According to PBE, GeSiCSn (space group P3m1) (-1.6% uniaxial strain along [11-20]) has an average strain perpendicular to the loading direction of 0.317 %.

According to r2SCAN, LaYLu₂O₆ (space group Pm, #6) (uniaxially strained by +2% along [100]) has an average strain perpendicular to the loading direction of -0.506 %.

According to PBEsol, TiCr₃Al₂C₂ (space group P3m1, #156) (uniaxially strained by -1.2% along [112̄0]) has an average strain perpendicular to the loading direction of 0.252 %.

At the PBEsol level, TaWC2 (space group R-3m) (-0.8% uniaxial strain along [1-100]) shows an average strain perpendicular to the loading direction of 0.227 %.